First-principles data

We ran DFT (PBE) on Ta2Sc5LuO14 (space group C2, monoclinic) (remark: doubtful: it includes the strain energy of another functional's geometry) and found that its mixing enthalpy with respect to C2221 Lu3TaO7 and C2221 Sc3TaO7 is -12.41 meV/atom.

We ran PBE0 on TaSc2LuO7 (space group C222_1, orthorhombic) (remark: doubtful: it includes the strain energy of another functional's geometry) and found that its mixing enthalpy with respect to C2221 Lu3TaO7 and C2221 Sc3TaO7 is -29.79 meV/atom.